Calculated properties

* MgCl2O8 (C2/c, #15): a learned potential, which relaxed it where DFT didn't volume, as a learned potential alone relaxes it 12.87 Å³ per atom, formation energy, as a learned potential alone relaxes it -0.567 eV per atom, energy above rivals, as a learned potential alone relaxes it 82 meV per atom
* Ta3Cr3BP2 (P-62m, #189): the learned potential PET-OMATPES, at its own relaxed structure and not DFT's volume, as a learned potential alone relaxes it 12.58 Å³ per atom, formation energy, as a learned potential alone relaxes it -0.687 eV per atom, energy above rivals, as a learned potential alone relaxes it 25 meV per atom
* CoS4 (Cmcm, #63): the learned potential PET-OMATPES, at its own relaxed structure and not DFT's volume, as a learned potential alone relaxes it 19.53 Å³ per atom, formation energy, as a learned potential alone relaxes it -0.222 eV per atom, energy above rivals, as a learned potential alone relaxes it 51 meV per atom
* Li2Ru4ZnP3 (P4mm, #99): a learned potential, which relaxed it where DFT didn't volume, as a learned potential alone relaxes it 15.07 Å³ per atom, formation energy, as a learned potential alone relaxes it -0.397 eV per atom, energy above rivals, as a learned potential alone relaxes it 181 meV per atom
* Na3Co3Al2O9 (C2, #5): the learned potential PET-OMATPES, at its own relaxed structure and not DFT's volume, as a learned potential alone relaxes it 10.09 Å³ per atom, formation energy, as a learned potential alone relaxes it -1.972 eV per atom, energy above rivals, as a learned potential alone relaxes it 119 meV per atom
* Ti11W3Al2 (Pm-3m, #221): a learned potential, which relaxed it where DFT didn't volume, as a learned potential alone relaxes it 16.49 Å³ per atom, formation energy, as a learned potential alone relaxes it -0.025 eV per atom, energy above rivals, as a learned potential alone relaxes it 125 meV per atom
* Ta3Mo3BP2 (P-62m): the learned potential PET-MAD, at its own relaxed structure and not DFT's volume, as a learned potential alone relaxes it 14.27 Å³ per atom, formation energy, as a learned potential alone relaxes it -0.639 eV per atom, energy above rivals, as a learned potential alone relaxes it 42 meV per atom
* La3SiBi2 (P-3m1, #164): a learned potential, which relaxed it where DFT didn't volume, as a learned potential alone relaxes it 33.24 Å³ per atom, formation energy, as a learned potential alone relaxes it -0.948 eV per atom, energy above rivals, as a learned potential alone relaxes it 128 meV per atom
* SrTiO2F (I4/mcm, #140): a learned potential, which relaxed it where DFT didn't volume, as a learned potential alone relaxes it 12.60 Å³ per atom, formation energy, as a learned potential alone relaxes it -3.348 eV per atom, energy above rivals, as a learned potential alone relaxes it 219 meV per atom
* CrNbF7 (I4mm, #107): the learned potential PET-OMATPES, at its own relaxed structure and not DFT's volume, as a learned potential alone relaxes it 13.25 Å³ per atom, formation energy, as a learned potential alone relaxes it -3.020 eV per atom, energy above rivals, as a learned potential alone relaxes it 103 meV per atom
* AgLu2OF5 (Pm, #6): a learned potential, which relaxed it where DFT didn't volume, as a learned potential alone relaxes it 11.84 Å³ per atom, formation energy, as a learned potential alone relaxes it -3.610 eV per atom, energy above rivals, as a learned potential alone relaxes it 60 meV per atom
* ScTiAs2 (R-3m, #166): a learned potential, which relaxed it where DFT didn't volume, as a learned potential alone relaxes it 18.52 Å³ per atom, formation energy, as a learned potential alone relaxes it -1.202 eV per atom, energy above rivals, as a learned potential alone relaxes it 54 meV per atom
* KTl3Se2 (C2/m, #12): a learned potential, which relaxed it where DFT didn't volume, as a learned potential alone relaxes it 30.72 Å³ per atom, formation energy, as a learned potential alone relaxes it -0.531 eV per atom, energy above rivals, as a learned potential alone relaxes it 47 meV per atom
* Gd2LuRhS6 (P2_1/c, #14): the learned potential PET-OMATPES, at its own relaxed structure and not DFT's volume, as a learned potential alone relaxes it 20.79 Å³ per atom, formation energy, as a learned potential alone relaxes it -1.862 eV per atom, energy above rivals, as a learned potential alone relaxes it 64 meV per atom
* Sb2S3 (P2_1/m, #11): a learned potential, which relaxed it where DFT didn't volume, as a learned potential alone relaxes it 26.49 Å³ per atom, formation energy, as a learned potential alone relaxes it -0.266 eV per atom, energy above rivals, as a learned potential alone relaxes it 48 meV per atom
* Er3NiBe3Si2 (P-62m, #189): a learned potential, which relaxed it where DFT didn't volume, as a learned potential alone relaxes it 16.21 Å³ per atom, formation energy, as a learned potential alone relaxes it -0.438 eV per atom, energy above rivals, as a learned potential alone relaxes it 145 meV per atom